Task: estimate the HSE06-D3(BJ)//r2SCAN+rVV10 result for the etch step (*O)Si(CH3)3 + HF(g) + MeOH(g) → (*O)SiF(CH3)2 + CH3OH(g) + CH4(g) (HF replacing CH3, with MeOH as the proton's relay) on α-cristobalite SiO<sub>2</sub>(101) with mixed OSiMe3/OH termination (2.4 and 2.4 nm⁻², respectively) (in-plane supercell area: 1.63 nm2) (remark: r2SCAN+rVV10 missed its lab check on barriers).
Answer: ΔE‡ relative to the adsorbed state 2.34 eV, saddle-point energy relative to the separated reactants 1.10 eV and barrier for the reverse step, starting from the adsorbed products 3.68 eV

Q: What does rev-vdW-DF2//r2SCAN+rVV10 give for the etch step (*Ge)2GeF2 + HF(g) + HF(g) → (*Ge)GeF3 + *GeH + HF(g) (HF breaking the Ge-Ge back bond, with a second HF as the proton's relay; once the site has reacted with 1 HF) on Ge(111) with a monolayer of H (one on each outermost Ge atom) (lateral cell size: 1.25 nm²) (remark: r2SCAN+rVV10 missed its lab check on barriers; a lower path may exist)?
A: The intrinsic activation barrier (referenced to the adsorbed reactants) is 2.30 eV, the saddle-point energy relative to the separated-reactant asymptote is 1.40 eV and the ΔE‡_rev (adsorbed products → TS) is 1.70 eV.